formula & space group & case & theory & WF [eV] \\
\hline
Fe₃Pt₄Ni₂ & C2/m, No. 12 & (001)-oriented surface, film thickness 7.6 Å & HSE06 & 4.08 \\
IrRh & Pmmn, No. 59 & (110)-oriented surface, film thickness 6.6 Å & r²SCAN & 5.22 \\
Ti₂Co & I4/mmm, No. 139 & (110)-oriented surface, film thickness 10.4 Å & PBEsol & 4.05 \\
Mg4YAg & Pmma & (001) surface, 7.6 Å film & HSE06 & 3.45 \\